Calculations on perovskite BaZrO3 with 2 Er for Zr and 1 O vacancy in 8 formula units (lowest arrangement found, stress-free, space group Pmm2) with GGA-PBEsol (remark: not checked against measurements) yield a lowest zone-centre optical mode frequency (39-atom cell, LO–TO splitting neglected) of 39 cm^-1 and a highest optical phonon frequency at q = 0 (39-atom cell, no non-analytical correction) of 773 cm^-1.
With GGA-PBEsol, we obtain for perovskite-type BaZrO3 with 1 Zr atom and 2 O atoms removed from a cell of 8 formula units (most stable of the arrangements considered, mechanically free, symmetry Pm) (remark: not checked against measurements; its symmetry isn't settled) a lowest zone-centre optical mode frequency (37-atom cell, LO–TO splitting neglected) of 17 cm^-1 and a highest optical phonon frequency at q = 0 (37-atom cell, no non-analytical correction) of 782 cm^-1.
With GGA-PBEsol, we obtain for defective BaTiO3 in the perovskite structure with 1 O vacancy and 1 Ti-site Ca per 8 f.u. (lowest-energy config. found, stress σ = 0, s.g. P1) (remark: not checked against measurements; functionals give different space groups) a lowest zone-centre optical mode frequency (39-atom cell, LO–TO splitting neglected) of 34 cm^-1.
With GGA-PBEsol, we obtain for perovskite BaZrO3 with 1 Ga_Zr and 1 Ta_Zr substitutions in 8 formula units (lowest-energy arrangement identified, zero stress, space group P4/m) (remark: not checked against measurements) a lowest zone-centre optical mode frequency (40-atom cell, LO–TO splitting neglected) of 53 cm^-1 and a highest optical phonon frequency at q = 0 (40-atom cell, no non-analytical correction) of 813 cm^-1.
Calculations on a rutile TiO2 supercell (16 formula units) with 1 Dy and 1 Ta substituting for Ti atoms (space group Cm, lowest-energy configuration sampled, fully relaxed at zero pressure) with GGA-PBEsol (remark: not checked against measurements; the rutile cell can't hold a distortion that may lower it) yield a lowest zone-centre optical mode frequency (48-atom cell, LO–TO splitting neglected) of 38 cm^-1 and a highest optical phonon frequency at q = 0 (48-atom cell, no non-analytical correction) of 820 cm^-1.
Calculations on perovskite BaTiO3:Sr,Hf (1 Sr_Ba + 1 Hf_Ti per 8 f.u.) (single quasirandom supercell with R3m symmetry at zero stress) with GGA-PBEsol (remark: not checked against measurements) yield a lowest zone-centre optical mode frequency (40-atom cell, LO–TO splitting neglected) of 92 cm^-1 and a highest optical phonon frequency at q = 0 (40-atom cell, no non-analytical correction) of 803 cm^-1.
Calculations on a (111)-oriented BaTiO3/CaTiO3 perovskite superlattice (space group P1, fully relaxed cell, 3/1 cation-plane repeat) with GGA-PBEsol (remark: not checked against measurements) yield a lowest zone-centre optical mode frequency (40-atom cell, LO–TO splitting neglected) of 77 cm^-1 and a highest optical phonon frequency at q = 0 (40-atom cell, no non-analytical correction) of 796 cm^-1.